Crystal  Space group  Case  Method  Remark  Calculated max. energy gap near EF [eV]  Calculated energy gap between occupied and unoccupied states [eV]
PbTi3O7  P21/m  -  MS-PBEl  -  2.357  2.357
As6GaIn7P2  Pmm2  neutral arsenic vacancy (V_{As}) (site 3 of 4), simulation box of 32 atoms  HSE06  -  0.542  0.000
BLiO3Zn  P-1  gallium atom occupying a boron lattice site (Ga_{B}) (site 2 of 2), sublattice concentration 1/8  PBEsol  doubtful: the cell isn't fully relaxed  3.143  3.143
MgSSeZn  Cm  -  HSE06  -  3.051  3.051
Ca3CoO6Sc  R-3c  iridium atom occupying a cobalt lattice site (Ir_{Co}), sublattice concentration 1/4  HSE03  -  3.289  3.289
Ge3Si2Sn  P-4m2  -  HSE06  -  0.541  0.541
Cu2LaO2Te2Y  P4mm  neutral copper-on-yttrium antisite defect (Cu_{Y}), simulation box of 32 atoms  r2SCAN  -  1.684  0.000
MoS4Te2W2  -  neutral molybdenum-on-tellurium antisite defect (Mo_{Te}) (next to 1 Mo and 2 W) in a sheet, simulation box of 27 atoms  GW (G0W0@r2SCAN)  -  1.236  1.236